When HfO2 (monoclinic, P21/c) is measured, the formation enthalpy is -1144.7 kJ/mol (298 K). When anatase HfO2 is calculated with DFT (PBEsol), the formation energy is -3.6 eV/atom.

We ran MACE-MPA-0 (machine-learned potential) on Hf2Ti2CN3 (Pmm2) and found that its formation energy is -1.6 eV/atom.

We ran DFT (PBEsol) on rhombohedral InAlO3 (R3, no. 146) and found that its formation energy is -2.3 eV/atom.

Experiment gives PtS (P42/mmc) a formation enthalpy of -20.18 kcal/mol, or -0.4375 eV/atom (298 K). We ran r2SCAN meta-GGA on tetragonal PtS (P42/mmc, no. 131) and found that its formation energy is -0.6 eV/atom.

When trigonal WSiC2 (P3m1, no. 156) is calculated with DFT-LDA (remark: doubtful: it includes the strain energy of another functional's geometry), the formation energy is 0.2 eV/atom.

When orthorhombic W2Co3Ni3 (Pmmm, no. 47) is calculated with r2SCAN meta-GGA (remark: doubtful: it includes the strain energy of another functional's geometry), the formation energy is 0.1 eV/atom.

When trigonal Ag9In5 (P3m1, no. 156) is calculated with PET-OMAD-S (machine-learned potential), the formation energy is 0.1 eV/atom.

When hexagonal KLiCoF4 (P63, no. 173) is calculated with PBE+U, the formation energy is -2.8 eV/atom.

We ran PBE+D3(BJ) on tetragonal ordered Mg0.5Hg0.5I2 (P-4m2, no. 115) and found that its formation energy is -0.9 eV/atom.

When trigonal CsRbSnF6 (P-3m1, no. 164) (P-3m1-ordered, unlike-pair fraction 0%) is calculated with DFT (PBEsol), the formation energy is -2.8 eV/atom.

When RbFeTe2 (C2/c) is calculated with PET-OMat-S (machine-learned potential), the formation energy is -0.4 eV/atom.

When monoclinic ordered Ge1.5Si1.5N4 (C2, no. 5) is calculated with PET-OMat-S+D3(BJ) (machine-learned potential), the formation energy is -0.7 eV/atom.

We ran DFT (PBE) on cubic MgYAuSn (F-43m, no. 216) and found that its formation energy is -0.6 eV/atom.

We ran DFT (PBEsol) on hexagonal Co2Ge (P63/mmc) and found that its formation energy is -0.2 eV/atom.

When orthorhombic ordered Ba0.5Ca0.5ZrO3 (Pmm2, no. 25) is calculated with r2SCAN meta-GGA (remark: doubtful: it includes the strain energy of another functional's geometry), the formation energy is -3.6 eV/atom.

We ran MACE-MPA-0 (machine-learned potential) on a two-dimensional structure of ordered Bi2Se1.5S1.5 and found that its formation energy is -0.3 eV/atom.

We ran r2SCAN meta-GGA on tetragonal ordered W0.5Mo0.5S3 (P4/mmm, no. 123) and found that its formation energy is -0.1 eV/atom.

We ran DFT-LDA on monoclinic TiMoSe2Te2 (Pm, no. 6) and found that its formation energy is -0.6 eV/atom.

We ran SevenNet-0+D3(BJ) (machine-learned potential) on tetragonal BaSc2ZrO6 (P4/mmm, no. 123) and found that its formation energy is -3.0 eV/atom.

We ran DFT (PBEsol) on trigonal ScCu2GaO4 (P312, no. 149) and found that its formation energy is -1.9 eV/atom.

When Na2Bi2SO3 (Imm2) is calculated with PBE+D3(BJ), the formation energy is -1.2 eV/atom.

We ran r2SCAN meta-GGA on tetragonal ordered Hf0.5Zr0.5O2 (P-4m2, no. 115) (remark: doubtful: it includes the strain energy of another functional's geometry) and found that its formation energy is -3.7 eV/atom.

We ran DFT-LDA on cubic MnPtAgGe (F-43m, no. 216) and found that its formation energy is 0.1 eV/atom.

We ran MACE-MPA-0 (machine-learned potential) on InGaPSb (R3m) and found that its formation energy is -0.1 eV/atom.